Simulation summary

At the r²SCAN+rVV10 level, polar orthorhombic (Pca21) Hf0.75Zr0.25O2 with Ge on 3.12% of the cation sites (stress-free, one quasi-random Hf23Zr8GeO64 cell, uniform polarization reversal with the polar and spacer layers swapping roles) (remark: not checked against measurements; another path to the same state is lower) shows a switching barrier of 71.3 meV per formula unit.